## La2Rh3ZnAs4 (P-4m2)
r2SCAN meta-GGA results
ρ × λ (worst axis): 30.1 ×10⁻¹⁶ Ω m²

## Pt3TiSc2 (Immm)
r2SCAN meta-GGA results
ρ × λ (worst axis): 59.4 ×10⁻¹⁶ Ω m²

## Ca2Cu4AgGa3 (P-4m2)
r2SCAN meta-GGA results
ρ × λ (worst axis): 17.5 ×10⁻¹⁶ Ω m²

## CuPt3Ba2Sb4 (P-4m2)
r2SCAN meta-GGA results
ρ × λ (worst axis): 45.0 ×10⁻¹⁶ Ω m²

## RhAlO2 (P63/mmc)
r2SCAN meta-GGA results
ρ × λ (worst axis): 79.3 ×10⁻¹⁶ Ω m²
charge-current spin polarization Pj: 10 %

## Ga2Au3Ag4 (C2/m)
r2SCAN meta-GGA results
ρ × λ (worst axis): 14.3 ×10⁻¹⁶ Ω m²

## Ni4MnSb (C2/m)
r2SCAN meta-GGA results
ρ × λ (worst axis): 26.2 ×10⁻¹⁶ Ω m²

## CuY7S5 (Cmcm)
r2SCAN meta-GGA results
ρ × λ (worst axis): 32.8 ×10⁻¹⁶ Ω m²